We ran PBEsol on r2SCAN+rVV10 geometries on a substrate-free Hf0.5Zr0.5O2 film with a thickness of 10 cation layers, cut parallel to the (111) plane of the polar Pca21 crystal (spontaneous polarization along c, Hf and Zr on alternating atomic planes, 1 F⁻ per 45 Å² added at the positive surface with an equal number of O exchanged for F at the negative one) (remark: not checked against measurements) and found that its surface energy σ (mean of both faces, relative to the crystal and free HF and H2O at 0 K) is 0.81 J/m², its energy with respect to the bulk monoclinic (P21/c) phase and isolated HF and H2O molecules at 0 K is 170.3 meV per cation, its bulk energy of the parent phase with respect to monoclinic P21/c bulk is 55.2 meV per cation, its energy change ΔE on adding charges to the faces of the bare film by uptake of HF and loss of H2O (per pair, negative when favoured) is -3.883 eV and its vacuum level difference between the polar faces (positive minus negative) is 0.73 eV.
We ran r2SCAN on r2SCAN+rVV10 geometries on a free-standing (11-20) film of 8 cation layers cut from hexagonal (P-3m1) La2O3 (indexed on a 3.9 × 3.9 × 6.1 Å cell, with 4 H2O taken up on each face per 41 Å² cell) (remark: the same calculation in r2SCAN+rVV10 missed its lab check) and found that its surface energy σ (mean of both faces, relative to the crystal and free H2O at 0 K) is -0.81 J/m² and its integral adsorption energy per H2O, starting from the uncovered film (negative for exothermic uptake) is -1.248 eV.